Task: estimate the PBEsol result for rhombohedral Tl$_{3}$SbTe$_{3}$ in R3m (applied [0001]–[11$\bar{2}$0] shear of +6.75%) (remark: doubtful).
Answer: shortest Tl–neighbor distance in the first coordination shell 3.252 Å and longest Tl–X distance (X = first-shell neighbor) 3.366 Å